Computed values

## CsK2Co3Se6 (space group C2/m)
DFT-r2SCAN results
remark: doubtful
conduction-band effective mass: 0.42 m₀

## WRuCoNi (space group Pmmm), +2% biaxial strain in the (001) plane
DFT-PBEsol results
magnetic moment per atom: 0.16 μB/atom